Computed values

* the reaction cyclo[C(CH(CH2)2)CCHC(CH3)(O)CCH]* + O* → cyclo[C(CH(CH)(CH2))CCHC(CH3)(O)CCH]* + OH* on Ru(10-15): rev-vdW-DF2 d_TS(C-H), breaking bond 1.50 Å, transition-state H–O distance for the bond being formed 1.22 Å, ν‡ (magnitude of the imaginary frequency, fixed slab) 1726 1/cm, net QTAIM charge on the adsorbate in the transition state -2.33 e, change in forward activation energy on including zero-point energy -0.12 eV